When Ga substituting for Sn (next to 4 Ge) in Sn5Ge7Si4 (space group P3m1) (1 in 15) is calculated with r2SCAN+rVV10, the calculated HOMO-LUMO gap is 0.000 eV. We ran DFT-HSE06 on neutral sulfur on the molybdenum site (SMo) (next to 2 Se and 4 Te) in monoclinic ordered MoS₀.₂₅SeTe₀.₇₅ (space group Cm, No. 8) (calculated in a cell of 24 atoms) and found that its calculated HOMO-LUMO gap is 0.000 eV. We ran r2SCAN+D3(BJ)-ATM+SOC on a neutral barium vacancy (VBa) in tetragonal BaCuN (space group P4₂/mmc, No. 131) (calculated in a cell of 24 atoms) and found that its calculated HOMO-LUMO gap is 0.000 eV. When monoclinic AsGa₄In₃Sb₆ (space group Cm, No. 8) is calculated with HISS, the calculated HOMO-LUMO gap is 0.000 eV. When monoclinic Cd₃Pb₄SeTe₆ (space group C2/m, No. 12) is calculated with DFT (LDA), the calculated HOMO-LUMO gap is 0.000 eV. When hexagonal AuRbTe (space group P6₃/mmc, No. 194) is calculated with HSE03, the calculated HOMO-LUMO gap is 0.000 eV. We ran DD-r2SCANH on a lead substitutional on aluminum (PbAl) in cryolite (AlF₆Na₃) (substituted fraction x = 1/4) and found that its calculated HOMO-LUMO gap is 4.953 eV, its M_tot per cell is 1 μB and its largest atomic spin magnetic moment is 0.291 μB. We ran evGW0@r2SCAN on SrLa2RuO6 (space group R-3) and found that its calculated HOMO-LUMO gap is 1.606 eV. We ran WC on a zirconium substitutional on titanium (ZrTi) in cubic CuRhSnTi (space group F4̄3m, No. 216) (substituted fraction x = 1/8) and found that its calculated HOMO-LUMO gap is 0.000 eV. When a neutral Cd vacancy (site 3 of 3) in MgCd3Zn2O6 (space group Pm) (24-atom cell) is calculated with DFT-HSE06, the calculated HOMO-LUMO gap is 1.128 eV, the M_tot per cell is 2 μB and the largest atomic spin magnetic moment is 0.670 μB. We ran r2SCAN+SOC on a tellurium substitutional on sulfur (TeS) (site 3 of 3) in tetragonal Ba₃S₇Ti₂ (space group I4/mmm, No. 139) (substituted fraction x = 1/14) and found that its calculated HOMO-LUMO gap is 0.000 eV. When Tl substituting for Pb (7-fold site) in CsK3Mg2Pb2 (space group Pm) (12.5% Tl) is calculated with DFT-HSE06 (remark: doubtful), the calculated HOMO-LUMO gap is 0.000 eV.